amorphous SiO$_2$ surface model (OH coverage = 4.1 nm⁻²), band of the Si-O stretch of OH bonded to Si (mixed with the motion of the slab's own bonds; the lower in wavenumber of 2 such; 4 modes per cell) at the reacting site before the step O-H* + SiMe3(OEt) → O-SiMe2(OEt)* + CH4, A$_{cell}$ = 1.5 nm²
functional: rev-vdW-DF2
remark: one small patch, and a learned potential made the glass
⟨d⟩ of the stretching bonds: 1.635 Å

β-Si$_3$N$_4$(0001) surface terminated with 6.0 NH$_2$ and 6.0 NH per nm², band of the free N-H stretch of hydrogen-bonded NH2 bonded to Hf and Si (one mode per cell) at the reacting site before the step N-HfCl2(NH2)* + NH3 → N-HfCl(NH2)2* + HCl (earlier: HfCl4 binds at N-H and loses Cl as HCl, then NH3 replaces the grafted group's Cl with NH2, releasing HCl), A$_{cell}$ = 1.5 nm²
functional: DFT (PBEsol)
⟨d⟩ of the stretching bonds: 1.031 Å

bare Ir(111), band of the C-H stretch of CH bonded to two C and Ru (5 modes per cell) at the reacting site after the step RuCp2 → Ru(C5H5)* + C5H5*, 1.0 nm² cell
functional: rev-vdW-DF2
remark: the product may have lower forms
⟨d⟩ of the stretching bonds: 1.089 Å

(111)-oriented silicon with hydrogen surface termination outside the reaction site, band of the Si-Si stretch of SiH3 bonded to Si (mixed with the motion of the slab's own bonds; 2 modes per cell) at the reacting site after the step Si2H6(g) → SiH3* + SiH3* (at two neighbouring top atoms (bare Si and bare Si)), A$_{cell}$ = 1.2 nm²
functional: r2SCAN+rVV10
remark: the product may have lower forms
⟨d⟩ of the stretching bonds: 2.346 Å
Cartesian spring constant between the bonded atoms along the internuclear axis: 8.7 eV/Å²

hydroxylated α-Al2O3(0001), with 15.3 bridging OH per nm², band of the antisymmetric Si-C stretch of CH3 bonded to Si (one mode per cell) at the reacting site after the step O-H* + O-SiMe2(NMe2)* → (O)2SiMe2* + HNMe2 (earlier: SiMe2(NMe2)2 binds at O-H and loses NMe2 as HNMe2), 1.4 nm² cell
functional: DFT (PBEsol)
remark: the product may have lower forms
⟨d⟩ of the stretching bonds: 1.883 Å

O/Ru(0001) at θ = 1/4 ML, hcp hollow sites, (2×2), band of the antisymmetric C-H stretch of CH3 bonded to C (mixed with the antisymmetric C-H stretch of CH2 bonded to C and Zn; the lower in wavenumber of 2 such; 3 modes per cell) at the reacting site after the step ZnEt2 → ZnEt* + Et*, A$_{cell}$ = 1.0 nm²
functional: rev-vdW-DF2
remark: the product may have lower forms
⟨d⟩ of the stretching bonds: 1.104 Å

GaN(10$\bar{1}$0) with 1 ML NH$_2$ atop surface Ga and 1 ML H atop surface N (one per site), band of the antisymmetric N-H stretch of weakly hydrogen-bonded NH2 bonded to Ga (one mode per cell) at the reacting site after the step N-H* + HfCl4 → N-HfCl3* + HCl, A$_{cell}$ = 1.0 nm²
functional: DFT (PBEsol)
remark: the product may have lower forms
⟨d⟩ of the stretching bonds: 1.027 Å

OH/H$_2$O-terminated AlN(0001) (3:1 ratio, all surface Al atoms capped), band of the O-H stretch of weakly hydrogen-bonded OH bonded to Al (the lower in wavenumber of 2 such; 6 modes per cell), A$_{cell}$ = 1.0 nm²
functional: DFT (PBEsol)
remark: the slab has an unscreened polarization field
⟨d⟩ of the stretching bonds: 0.980 Å

bare molybdenum (110) substrate, band of the Mo-O stretch of O bonded to C and three Mo (the higher in wavenumber of 2 such; one mode per cell) at the reacting site before the step OMe* + H* → MeOH (earlier: MeOH dissociates at a bond to H), A$_{cell}$ = 1.1 nm²
functional: DFT (PBEsol)
⟨d⟩ of the stretching bonds: 2.115 Å

(0001)-oriented hexagonal La$_2$O$_3$ with a hydroxylated surface (OH coverage: 10.0 nm⁻²), band of the O-H stretch of weakly hydrogen-bonded OH bonded to three La (the higher in wavenumber of 2 such; one mode per cell) at the reacting site before the step O-HfCl3* + H2O → O-HfCl2(OH)* + HCl (earlier: HfCl4 binds at O-H and loses Cl as HCl), A$_{cell}$ = 1.2 nm²
functional: rev-vdW-DF2
remark: one of several forms of this termination
⟨d⟩ of the stretching bonds: 0.977 Å

bare InP(110) surface with no adsorbates, band of the antisymmetric N-C stretch of CH3 bonded to N (one mode per cell) at the reacting site after the step SiMe3(NMe2) → SiMe3* + NMe2*, A$_{cell}$ = 1.5 nm²
functional: r2SCAN+rVV10
remark: the product may have lower forms
⟨d⟩ of the stretching bonds: 1.445 Å
Cartesian spring constant between the bonded atoms along the internuclear axis: 20.9 eV/Å²

bare amorphous InGaZnO$_4$, band of the Al-O stretch of O bonded to Al and two Zn (one mode per cell) at the reacting site after the step AlMe2* → AlMe* + Me* (earlier: AlMe3 monomer dissociates at its bond to Me), A$_{cell}$ = 1.2 nm²
functional: r2SCAN+rVV10
remark: one small patch, and a learned potential made the glass; the product may have lower forms
⟨d⟩ of the stretching bonds: 1.721 Å
Cartesian spring constant between the bonded atoms along the internuclear axis: 20.5 eV/Å²
relative contribution of the named vibration to the band: 77 %

GaAs(110) with 1 ML OH atop surface Ga and 1 ML H atop surface As (one per site), band of the symmetric C-H stretch of CH3 bonded to Si (3 modes per cell) at the reacting site after the step O-H* + SiMe3(NMe2) → O-SiMe3* + HNMe2, A$_{cell}$ = 1.4 nm²
functional: r2SCAN+rVV10
remark: the product may have lower forms
⟨d⟩ of the stretching bonds: 1.096 Å
Cartesian spring constant between the bonded atoms along the internuclear axis: 29.8 eV/Å²